First-principles data

Compound  Symmetry  Functional  Formation energy from the elements [eV atom⁻¹]
Pd5CuZn3  P-31m, #162  r2SCAN  -0.47